DFT results

Crystal & Space group & Case & Method & Remark & Result \\
\hline
4H-SiC & P63mc & B on Si's site next to Mg on Si's site, 4H polytype, charge -1, spin 1, on the quasi-cubic site of Si and the quasi-cubic site of Si, about C1 symmetry, nucleus: B with 4 C at 1.67 to 1.78 Å, part of the defect, 1.67 Å from the atom with the most spin & HSE06 hybrid DFT & the ground state is unsure; the sign means little, as η is near 1 & ¹¹B quadrupolar coupling constant C$_Q$ -0.46 MHz; asymmetry parameter of the electric-field-gradient (EFG) tensor 0.97 \\
Ga$_2$O$_3$ in the amorphous phase & - & O atom (neighbours Ga at 1.81 Å (which has 4 O), Ga at 1.86 Å (5 O), Ga at 2.15 Å (5 O)), undefected host, quenched structure no. 6, broadening width 1 eV, energies corrected to reproduce the experimental peak in ZnO & r2SCAN with half a core hole & not checked against measurements; a learned potential made the glass & O K-edge σ$_{abs}$ at peak 1 of 4 1.04 Mb; O K-edge XAS peak cross-section (peak 2 of 4) 0.98 Mb; peak absorption cross section σ$_{peak}$ at the oxygen K edge (3rd peak out of 4) 1.04 Mb; photoabsorption cross-section σ at O K-edge peak 4 of 4 0.46 Mb \\
hexagonal tantalum nitride & P$\bar{6}$2m & Zr diffusion via vacancies, substitutional on the Ta site, paired with V_Ta & optB86b-vdW on r2SCAN geometries & the same calculation in r2SCAN missed its lab check; may not be converged with the cell's size & diffusion activation energy at constant vacancy concentration 3.74 eV \\
HZO & Pc & Si–C defect pair ($\mathrm{Si_{Hf}}$–$\mathrm{C_{O}}$), polar orthorhombic phase, Hf and Zr in alternate (001) planes, charge -1, spin 1/2, on the O site with 2 Hf and 2 Zr at a mean 2.19 Å, about C1 symmetry, nucleus: Hf with 6 O at 2.04 to 2.36 Å and 1 C at 2.35 Å, 2.35 Å from the atom with the most spin & PBEsol on HSE06 geometries & this charge is never the stable one & spin-up minus spin-down electron count in the atom's Voronoi cell 0.037 electrons \\
polar orthorhombic (Pca21) ZrO$_2$ with La on 3.12% of the cation sites and Cl on 1.56% of the anion sites & - & unstressed, one Zr$_{31}$LaO$_{63}$Cl SQS, +P to −P along the lowest unconstrained path located, 32 f.u. switched & r2SCAN meta-GGA & not checked against measurements; the saddle is unconfirmed & energy barrier to polarisation reversal, ΔE$_b$ 42.9 meV per formula unit \\
gallium zinc oxide (amorphous, 5 Ga per 1 Zn) & - & Ga atom (neighbours O at 1.83, 1.84 and 1.93 Å; H at 1.55 Å; nearest metal Zn at 2.97 Å; 1.55 Å from the defect) at an O vacancy holding one H (charge -1; as H on metal; the missing O was bonded to 3 Ga; nearest metals Ga at 1.6 Å, Ga at 2.1 Å, Ga at 2.2 Å, Zn at 3.2 Å and Ga at 3.6 Å) & r2SCAN meta-GGA & not checked against measurements; a learned potential made the glass; metals trap two of the electrons; without the cell's charged background, about 0.2 eV higher per unit of positive charge; with the core hole its sign may differ & initial-state gallium 1s core-electron binding energy minus its mean value in the film without defects -0.27 eV; initial-state Ga 1s core-level binding energy shift relative to the same atom in the defect-free structure -0.29 eV \\
monoclinic hafnium oxide & - & W–Lu defect pair ($\mathrm{W_{Hf}}$–$\mathrm{Lu_{Hf}}$), charge 0, spin 1/2, about C1 symmetry, nucleus: Hf with 7 O at 2.04 to 2.23 Å, 3.41 Å from the atom with the most spin & PBEsol on HSE06 geometries & - & spin-up minus spin-down electron count in the atom's Voronoi cell 0.008 electrons \\
(101)-oriented alpha-cristobalite SiO$_2$ with 4.9 Q3 Si-OH surface sites per nm² & - & loss peak (mostly the O-H stretch of hydrogen-bonded OH bonded to Si) in the infrared difference spectrum (after less before, reacting groups only, field normal to the surface, 20 cm-1 line width) of the step Al-O-H* + Hf(NMe2)4 → Al-O-Hf(NMe2)3* + HNMe2 (earlier: AlMe3 monomer binds at O-H and loses Me as CH4, then H2O replaces the grafted group's Me with OH, releasing CH4 (twice)), supercell cross-section 1.6 nm² & r2SCAN+rVV10 & such values missed their lab check in r2SCAN+rVV10; the product may have lower forms & harmonic vibrational wavenumber ν̃ 3226 1/cm \\
cubic cobalt disilicide & Fm$\bar{3}$m & random substitution of cobalt by fluorine, Co-site fraction 17%, overall site fraction 5.8/100 & DFT (PBEsol) & many defects may have changed form on relaxing; not fully relaxed & rms displacement u$_{rms}$ of atoms from their lattice sites 0.31 angstrom; largest principal lattice strain in any cell vs. the perfect crystal at the same volume (±2 points) 0.8 % \\
orthorhombic iridium monosilicide & Pnma & Sn-for-Ir substitution & optB86b-vdW on r2SCAN geometries & not checked against measurements & dissolution energy of Sn with elemental bulk Sn and Ir as reference states 2.04 eV \\
pristine Nb(110) & - & ordered monolayer of the phosphonic acid C12H27O3P (R-PO(OH)2 → RPO3H* + ½ H2, R = dodecyl), molecules packed at 4.34 per nm², 1 to a cell & r2SCAN+rVV10 on rev-vdW-DF2 geometries & this kind of calculation missed its lab check; such changes were mostly too negative & change in work function after coating (Δφ) -2.50 eV \\
gas-phase DEA pathway of Cr(C$_6$H$_6$)(CO)$_2$ with Cr(C$_6$H$_6$)(CO)⁻ as the ionic fragment and CO as the neutral fragment & - & - & r2SCAN-D4//ωB97X-D3(BJ) & not checked against measurements; a ground state's spin is unsure & thermochemical threshold E$_{th}$(0 K) 1.56 eV \\
wurtzite AlN & P63mc & Pt on Al's site, charge -1, spin 1, about Cs symmetry, nucleus: Al with 4 N at 1.85 to 1.90 Å, 3.1 Å from the atom with the most spin, mean of 2 alike & HSE06 hybrid DFT & the isotropic part lacks core polarization & principal ²⁷Al hyperfine coupling of smallest magnitude -3.90 MHz; intermediate-magnitude principal component of A(²⁷Al) -4.58 MHz; largest-magnitude principal value of the ²⁷Al hyperfine tensor -5.28 MHz \\
a-InGaZnO (In:Ga:Zn = 1:2:1) & - & Ga atom (bonded to 4 O at 1.78 to 1.90 Å), no defects, quench #7 & r2SCAN meta-GGA & such values missed their lab check; a learned potential made the glass & ⁷¹Ga quadrupole coupling constant (C_Q) 22.8 MHz; EFG tensor asymmetry 0.78 \\
monoclinic IGZO & P2/m & Re-for-Ga substitution, Ga and Zn ordered in rows, charge +1, spin 3/2, about C1 symmetry, nucleus: In with 6 O at 2.13 to 2.25 Å, 3.7 Å from the atom with the most spin & r2SCAN on HSE06 geometries & - & spin-up minus spin-down electron count in the atom's Voronoi cell 0.007 electrons \\
bare rutile TiO2(110) & - & ordered monolayer of the carboxylic acid C12H24O2 (R-COOH → RCOO* + H*, R = undecyl, H* on a surface anion), 2.61 molecules per nm², 1 per cell & rev-vdW-DF2 & this kind of calculation missed its lab check; sensitive to the slab's thickness & z$_{max}$(molecules) − z$_{max}$(uncoated surface), excluding H atoms 8.1 angstrom \\
wet-etch step in which F⁻, with NH$_4$⁺ present, breaks the Si-Si bond of Si(OH)$_2$-Si on an edge of a ten-atom silicon cluster terminated by H (cluster model of the (100) Si face), in aqueous solution & - & 3 additional explicit water molecules, 1 M preassociated etchant, associative pathway & LC-ωPBE-D3(BJ)/SMD//B3LYP-D4 & this method missed its lab check; the change with temperature is unreliable & base-10 logarithm of the per-bond Eyring rate in s⁻¹ at 80 °C and a pre-associated etchant concentration of 1 mol L⁻¹ 3.6 \\
otherwise bare AlSb(110) & - & reaction C2H5* → H* + C2H4(g) (β-hydride elimination; the group's β H atom goes to a surface Sb atom that is bonded to its site) at two bonded surface atoms (Al-C2H5 and bare Sb), periodic surface cell, 1.61 nm² & r2SCAN+rVV10 & - & R(H-Sb) in the transition-state geometry, new bond 1.78 angstrom; TS bond length of the C–H bond that is cleaved 1.97 angstrom; TS bond length of the shorter of the two Al–C bonds that are cleaved 2.04 angstrom; R(Al-C) in the transition-state geometry, longer of the two bonds broken 2.89 angstrom; lower bound on the TS imaginary frequency 688 1/cm \\
gas-phase ligand exchange Ni(Me-amd)2 + SiH2Cl2 → Ni(Me-amd)Cl + SiH2ClN(C(CH3)(NCH3))(CH3) & - & Me-amd: N,N'-dimethylacetamidinate & r2SCAN-D4//ωB97X-D3(BJ) & not checked against measurements & heat of reaction ΔH at 298 K 0.5 kJ mol⁻¹ \\
transition state of the gas-phase abstraction Cu(dmap)2 + H → Cu(CH3N(CH3)CH2C(CH3)O)(dmap) + H2 & - & singlet path; dmap: 1-dimethylamino-2-propoxide & ωB97X-D3(BJ) & spin-contaminated & C···H separation in the bond undergoing cleavage 1.16 angstrom; breaking-bond C-H MBO 0.78; interatomic distance of the nascent H-H bond 1.38 angstrom; Mayer bond order of the forming H-H bond 0.12 \\
hydroxylated α-Al$_2$O$_3$ substrate, (0001) face, bridging OH site density 15.3 nm⁻² & - & reaction O-H* + O-SiH2Cl* → (O)2SiH2* + HCl (later ligand exchange; following O-H* + SiH2Cl2 → O-SiH2Cl* + HCl; the grafted Si is bonded to one O of the surface), periodic surface cell, 1.37 nm² & ωB97M-V//r2SCAN+rVV10 & not checked against measurements & energy change of reaction to the separated products at the most favorable site identified 0.71 eV \\
V_O defect in amorphous In-Ga-Zn oxide, In/Ga/Zn = 10/1/1 & - & Fermi energy at E$_C$, chemical potential set by ½O$_2$ & HSE06 (relaxed in HSE06) & a learned potential made the glass; not checked against measurements & SD over samples of the formation energy at the ground-state site, q = +2 0.17 eV \\
CoCl$_2$(10$\bar{1}$4) plus one CoCl$_2$ unit & - & reaction Co* + 2 Cl* + PEt3(g) → CoCl2(PEt3)(g) at the added Co atom (originally bonded to 4 Cl), 1.49 nm^2 surface supercell & rev-vdW-DF2//r2SCAN+rVV10 & not checked against measurements; another spin state is close in energy & energy change of the overall reaction per etched atom -0.30 eV \\
tungsten on the silicon site near the Si$_4$O$_5$N$_2$/silicon(001) interface & - & d = 1.4 Å from interface 2 into a-Si$_4$O$_5$N$_2$, first shell 1 N / 3 O & r2SCAN meta-GGA & one site in one model; shallow levels aren't counted; includes a wider rearrangement of the stack; its rebonding leaves an atom further out short of a bond & equilibrium charge state at E$_F$ = E$_{VBM}$ of Si 1 e; defect charge state with the Fermi level at the Si conduction band edge -1 e \\
surface reaction CH$_3$OH* → CH$_3$* + OH* on the (0001) facet of Ru precovered with 2.5 acac nm⁻² & - & 1.59 nm² cell, acac: acetylacetonate & optB88-vdW//rev-vdW-DF2 & the same calculation in rev-vdW-DF2 missed its lab check on clean surfaces' barriers; the barrier may be too high, as the path starts above the reactants' lowest state; the barrier may be too low, as DFT didn't follow the whole path & activation energy (E$_a$) relative to the adsorbed reactant state 1.53 eV; activation energy of the reverse reaction from the separately adsorbed products 2.42 eV; E$_a$,app (from the gas-phase reactant) 0.64 eV \\
the reaction Ti(CH3)2Cp2* → Ti(CH2)(CH3)Cp2* + H* on Si-terminated C54-TiSi2(111) precovered with 8.8 Si per nm² & - & 1.82 nm² cell & harmonic transition-state theory on r2SCAN+rVV10//rev-vdW-DF2 & the same calculation in rev-vdW-DF2 missed its lab check on clean surfaces' barriers; the search may have missed a lower arrangement of the layer; only an estimate, as no saddle converged; may be too fast, as any rise to the separated fragments isn't counted & common logarithm of the reaction probability per molecule striking the surface from the gas at 300 °C -2.6 \\
the gas-phase dissociative ionization e⁻ + NbF5(OMe2) → NbF4(OMe2)⁺ + F + 2 e⁻ & - & - & ωB97M-V//ωB97X-D3(BJ) & not checked against measurements & thermochemical threshold E$_{th}$(0 K) 12.41 eV \\
bilayer of a-Al$_2$O$_3$ on top of a-InGa$_3$Zn$_2$O$_8$ & - & O atom (bonded to 4 Al at 1.89 to 2.13 Å; 2.6 Å from the defect's centre; 1.9 Å into the amorphous Al2O3 from the interface) at an O vacancy (charge 0; 1.9 Å into the amorphous Al2O3 from the interface) in a stack & r2SCAN ΔSCF on HSE06 geometries & atoms' shifts narrowly missed their lab check; one small model of the interface & O 1s BE shift vs. the same atom without the defect 0.65 eV \\
the reaction CH3CH(CH3)NC(CH2)NC(CH2)CH3* → CH3C(CH2)NC(CH2)NC(CH3)CH3* + H* on Al/Cu-terminated η2-CuAl(001) (axes b < c < a) & - & - & r2SCAN+rVV10//rev-vdW-DF2 & not checked against measurements & ΔE$_{rxn}$ (species adsorbed separately) 0.66 eV \\
p(2×2) asymmetric-dimer phase of bare Ge(100) & - & gain peak (mostly the antisymmetric C-H stretch of CH3 bonded to C) in the infrared difference spectrum (after less before, reacting groups only, field normal to the surface, 20 cm-1 line width) of the step Hf(NEtMe)4 → Hf(NEtMe)3* + NEtMe*, supercell cross-section 1.3 nm² & r2SCAN+rVV10 & not checked against measurements; the product may have lower forms & per-cell gain in infrared absorption intensity, given as that of one equally tall line 30 km/mol \\
monoclinic ZrO2 & P21/c & Nb on Zr's site, net spin 0 μB at charge +1 and 1 μB at charge 0 & r2SCAN meta-GGA & such energies were too low in their lab check & classical (Franck-Condon) emission energy for radiative electron capture at charge +1 0.19 eV; vertical optical transition energy for electron ionization at q = 0 1.73 eV \\
Mg substituting for Al at the Σ3 (111)[1$\bar{1}$0] symmetric tilt grain boundary in RhAl with the CsCl structure & - & 1 solute atom per 0.61 nm² & r2SCAN meta-GGA & not checked against measurements; the fracture surfaces are metastable & change in ideal work of separation per segregant atom, Rice-Wang thermodynamic model, segregant at its most favourable site on either fracture surface (negative if embrittling) -0.46 eV; Δ(2γ_int), solute at its most stable site on either fracture surface -0.12 J/m^2; segregation energy at the free surface for the solute in its preferred site on either fracture surface, zero at a substitutional site in bulk RhAl (negative = segregates) -0.36 eV \\